According to LDA, CsRbTeI6 [F-43m] (+4.5% uniaxial strain along [001]) has an average electron effective mass of 0.20 m_e.
According to GLLB-SC, BaSrTi2O6 [Fm-3m] has an average electron effective mass of 0.75 m_e.
At the r2SCAN level, ScAlN$_{2}$ [P4/mmm] (+1.6% biaxial strain in the (110) plane) shows an average electron effective mass of 0.28 m_e.
According to LDA, In$_{6}$Ga$_{2}$Se$_{5}$S$_{3}$ [Pm] (-1.6% biaxial strain in the (001) plane) has an average electron effective mass of 0.11 m_e.
At the PBE level, HfZrGeO$_{6}$ [P3m1] shows an average electron effective mass of 1.10 m_e.
At the r2SCAN level, MgHgZnTe$_{3}$ [Cm] shows an average electron effective mass of 0.11 m_e.
At the revTPSS level, Li$_{2}$PbTeO$_{6}$ [R3] shows an average electron effective mass of 0.44 m_e.
According to MS2, cubic PbTiO3 [Pm-3m] (remark: doubtful) has an average electron effective mass of 0.71 m_e.
According to r2SCAN, ScInN$_{2}$ [P4/mmm] has an average electron effective mass of 0.13 m_e.
According to GFN1-xTB (tight binding), PbSi$_{2}$N$_{4}$ [I$\bar{4}$2d] has an average electron effective mass of 0.56 m_e.
According to r2SCAN, Ba$_{3}$ZrTi$_{2}$O$_{9}$ [Pmm2] has an average electron effective mass of 0.81 m_e.
According to rev-vdW-DF2, GaAlO$_{3}$ [R3c] (at 2.5 GPa) has an average electron effective mass of 0.33 m_e.